First-principles data

* BiSbTe3 in Immm: PBE lattice constant a 4.557 Å, lattice constant b 6.431 Å, lattice constant c 22.63 Å
* NbMoSe4 in P-3m1, Ta substituting for Nb, 16.7% Ta: PBE+D3(BJ) lattice constant a 3.349 Å, lattice constant c 25.25 Å, mean distance from the doped site to its 6 nearest neighbours 2.580 Å, change in volume per atom 0.004 %
* rhombohedral Zn3CdS3Se in #160, Au atom occupying a Zn lattice site (AuZn), 8.33% Au: r²SCAN lattice constant a 7.909 Å, lattice constant c 9.662 Å, mean distance from the doped site to its 4 nearest neighbours 2.505 Å, change in volume per atom 0.624 %
* AuCuAl4 in Cmme, Cd substituting for Al (next to 11 Al and 4 Cu), 3.12% Cd: PBEsol lattice constant a 5.168 Å, lattice constant b 8.587 Å, lattice constant c 8.683 Å, mean distance from the doped site to its 15 nearest neighbours 2.997 Å, change in volume per atom 0.687 %
* Li4Au2GaPb in R3m: PBE lattice constant a 4.551 Å, lattice constant c 22.84 Å
* ZrTiN2 in R-3m, W substituting for Ti, 1 in 7: PBE lattice constant a 3.139 Å, lattice constant c 15.26 Å, mean distance from the doped site to its 6 nearest neighbours 2.197 Å, change in volume per atom 0.067 %
* CoAgCu2 in P-6m2: PBEsol lattice constant a 2.617 Å, lattice constant c 8.516 Å, density 9.665 g/cm³, mean distance to the nearest neighbour 2.522 Å, shortest distance between two atoms 2.490 Å
* triclinic Cd6S5Se in #1: r²SCAN lattice constant a 4.197 Å, lattice constant b 8.013 Å, lattice constant c 9.969 Å, density 4.859 g/cm³, mean distance to the nearest neighbour 2.556 Å, mean distance from Se to its 4 nearest neighbours 2.636 Å
* monoclinic AlIn2P2As in #8: r²SCAN lattice constant a 13.64 Å, lattice constant b 4.107 Å, lattice constant c 5.821 Å, density 4.424 g/cm³, mean distance to the nearest neighbour 2.448 Å, β of the conventional cell 115.1 °
* orthorhombic Si3GeSn2 in #44: PBEsol lattice constant a 4.114 Å, lattice constant b 4.131 Å, lattice constant c 17.59 Å, density 4.380 g/cm³, mean distance to the nearest neighbour 2.498 Å, mean distance from Ge to its 4 nearest neighbours 2.530 Å
* Ag in Im-3m: PBEsol lattice constant a 3.224 Å, density 10.69 g/cm³, mean distance to the nearest neighbour 2.792 Å, mean distance from Ag to its 8 nearest neighbours 2.792 Å; vs experimental value: Ag (Fm-3m): density 10.5 g/cm³ (pure)
* rhombohedral TaBiBa2O6, Ag atom occupying a Ba lattice site (AgBa), 1 in 6: PBEsol lattice constant a 5.988 Å, lattice constant c 14.54 Å, mean distance from the doped site to its 9 nearest neighbours 2.868 Å, change in volume per atom -3.203 %
* orthorhombic TiZrSi2 in #31, Hf atom occupying a Zr lattice site (HfZr), 25% Hf: PBE lattice constant a 3.726 Å, lattice constant b 6.754 Å, lattice constant c 5.174 Å, mean distance from the doped site to its 7 nearest neighbours 2.767 Å, change in volume per atom -0.487 %
* CdCu2 Laves phase in #194: PBE lattice constant a 5.078 Å, lattice constant c 8.040 Å, density 8.860 g/cm³, mean distance to the nearest neighbour 2.629 Å, mean distance from Cu to its 6 nearest neighbours 2.519 Å; vs experimental value: a = 4.96, c = 7.98 Å (C14)
* trigonal ZnCdSSe in #156: LDA lattice constant a 3.987 Å, lattice constant c 13.26 Å
* 2H-InAs: r²SCAN lattice constant a 4.311 Å, lattice constant c 7.083 Å; vs experimental value: a = 4.274 Å (wurtzite)
* γ-GaSe in #160: r2SCAN+D3(BJ) lattice constant a 3.754 Å, lattice constant c 24.09 Å, density 5.040 g/cm³, mean distance to the nearest neighbour 2.443 Å, mean spacing of the layers 8.028 Å; vs experimental value: a = 3.755, c = 23.92 Å (γ); GaSe (hexagonal, P63/mmc): density 5.03 g/cm³
* monoclinic GeBiSbTe4 in #11: rev-vdW-DF2 lattice constant a 7.496 Å, lattice constant b 4.325 Å, lattice constant c 13.99 Å, density 6.801 g/cm³, mean distance to the nearest neighbour 2.995 Å, β of the conventional cell 100.2 °
* Ni2Mn, (110)-oriented film, about 8 Å thick: PBE lattice constant a 3.719 Å, lattice constant b 10.21 Å, mean distance to the nearest neighbour 2.438 Å, height between the outermost atoms 5.992 Å
* rocksalt HfC, Ti atom occupying a Hf lattice site (TiHf), 1 in 16: r²SCAN lattice constant a 4.618 Å, mean distance from the doped site to its 6 nearest neighbours 2.276 Å, change in volume per atom -1.015 %
* Mg3HgSTe3 in P3m1: PBEsol lattice constant a 4.454 Å, lattice constant c 14.32 Å, density 4.646 g/cm³, mean distance to the nearest neighbour 2.659 Å, shortest distance between two atoms 2.427 Å
* orthorhombic Al3Cs in #22, Cd atom occupying an Al lattice site (CdAl) (4-fold site), 1 in 18: r²SCAN lattice constant a 9.209 Å, lattice constant b 9.206 Å, lattice constant c 16.03 Å, mean distance from the doped site to its 4 nearest neighbours 2.716 Å, change in volume per atom 1.041 %
* monoclinic Ga4P3As in #8, Si atom occupying a P lattice site (SiP) (site 1 of 3), 8.33% Si: PBE lattice constant a 13.08 Å, lattice constant b 3.943 Å, lattice constant c 6.807 Å, mean distance from the doped site to its 4 nearest neighbours 2.392 Å, change in volume per atom 0.436 %
* monoclinic CdSbS2Br in #12, Si atom occupying a Sb lattice site (SiSb), 25% Si: PBEsol lattice constant a 12.81 Å, lattice constant b 3.861 Å, lattice constant c 9.533 Å, mean distance from the doped site to its 5 nearest neighbours 2.499 Å, change in volume per atom -1.298 %